DFT results

Task: estimate the hybrid DFT (HSE06) result for a F_{N} center in amorphous Si–N–O (40 at.% Si, 40 at.% N and 20 at.% O) (remark: this method failed its lab check in oxides; a learned potential made the glass; the carrier often lies away from the defect).
Answer: site-to-site standard deviation of the ε(+1/0) transition level relative to the valence band maximum 0.40 eV and site-to-site standard deviation of the ε(+2/0) transition level relative to the valence band maximum 0.26 eV

Q: What does hybrid DFT (HSE06) give for interstitial Ag in amorphous HfSiO4 (remark: this method failed its lab check; a learned potential made the glass; the carrier often lies away from the defect)?
A: The site-to-site standard deviation of the ε(+2/+1) transition level relative to the valence band maximum is 0.37 eV.

Q: What does hybrid DFT (HSE06) give for Co on Nb's site in amorphous Nb2O5 (remark: this method failed its lab check; a learned potential made the glass; the carrier often lies away from the defect)?
A: The site-to-site standard deviation of the ε(-3/-4) transition level relative to the valence band maximum is 0.29 eV.

Task: estimate the hybrid DFT (HSE06) result for a Cr_{Si} center in amorphous silicon-nitrogen (42.9 at.% Si and 57.1 at.% N) (remark: this method failed its lab check in oxides; a learned potential made the glass).
Answer: site-to-site standard deviation of the ε(+1/0) transition level relative to the valence band maximum 0.41 eV and site-to-site standard deviation of the ε(+1/-1) transition level relative to the valence band maximum 0.34 eV

Task: estimate the hybrid DFT (HSE06) result for interstitial Co in amorphous ZnSnO3 (remark: this method failed its lab check; a learned potential made the glass; only 2 of 6 sites gave a value).
Answer: site-to-site standard deviation of the ε(+2/0) transition level relative to the valence band maximum 0.05 eV